Simulation summary

When the reaction [C11H19O2]* + Ru(tmm)(CO)3 → [C11H19O2]Ru(tmm)(CO)2* + CO (Ru(tmm)(CO)3 = tricarbonyl(trimethylenemethane)ruthenium) at a full inhibitor layer of 2,2,6,6-tetramethyl-3,5-heptanedione (enol) (bound by Hthd → C11H19O2* + ½ H2; 1.7 per nm²), less one molecule per cell, on bare TiN(100) (1.78 nm² cell) is calculated with optB88-vdW//r2SCAN+rVV10 (remark: not checked against measurements; a lower path may exist; a structure isn't fully relaxed; from a constrained structure, not a true saddle; its electronic state is in doubt), the apparent activation energy relative to the separated reactants is 2.51 eV and the activation energy from the adsorbed state is 3.86 eV.
When the reaction O-H* + Hf(OiPr)4 → O-Hf(OiPr)3* + iPrOH (Hf(OiPr)4 = tetraisopropoxohafnium) on amorphous HfO2 with 6.7 OH per 100 Å² of surface (2.39 nm² cell, gas at 10 Pa) is calculated with transition-state theory on r2SCAN+rVV10 (remark: this method missed its lab check on sticking probabilities; one patch of a glass that a learned potential made), the Arrhenius parameter E_a for the rate constant from the adsorbed state at 250 °C is 0.73 eV, the log10 of the prefactor of the reaction from the adsorbed state in s⁻¹ at 250 °C is 12.7, the log10 of the forward rate constant from the adsorbed state (s⁻¹) at 250 °C is 5.7, the log10 of the back-reaction rate constant in s⁻¹ at 250 °C is 12.7 and the log10 of the reaction probability per surface collision at 250 °C is 0.0.
When the reaction Ru(PhEt)(Et-chd) → Ru(Et-chd)* + PhEt* (Ru(PhEt)(Et-chd) = (1-ethyl-1,4-cyclohexadiene)(ethylbenzene)ruthenium) on Cu (111), bare (1.48 nm² cell) is calculated with r2SCAN+rVV10 (remark: this method missed its lab check on barriers; the saddle may be that of another motion), the activation energy from the adsorbed state is 0.85 eV and the apparent activation energy relative to the separated reactants is -0.44 eV.
When tetrakis(dimethylamido)molybdenum adsorbed on a full inhibitor layer of bis(dimethylamino)dimethylsilane (bound by SiMe2(NMe2)2 + H* → SiC4H12N* + C2H7N; 2.1 per nm²) on amorphous SiO2 with 4.1 OH per nm² (1.45 nm² cell) is calculated with transition-state theory on HSE06-D3(BJ)//r2SCAN+rVV10 (remark: not checked against measurements; one patch of a glass that a learned potential made; the slab has a lower form; with estimated vibrations), the decadic logarithm of the molecular desorption rate constant in s⁻¹ at 150 °C is 12.0.